formula, symmetry, functional, remark, energy of mixing from PbS and CdS in the Fm-3m structure [meV/atom]
PbCdS2, "C2/m, #12", HSE, doubtful: the cell and its end members may not have kept one structure, 23.18
CdPb3S4, Pm-3m, HSE, doubtful: it includes the strain energy of another functional's geometry, 55.66